Computed values

LiMgPtPb in F-43m by HSE06 → DOS near EF (about ±0.2 eV) 0.236 states/eV per atom, average band velocity magnitude at EF 11.04 10⁵ m/s, arithmetic mean of the Voigt and Reuss shear moduli 32.60 GPa, VRH Young's modulus 86.04 GPa, elastic modulus C11 99.07 GPa, elastic modulus C12 69.69 GPa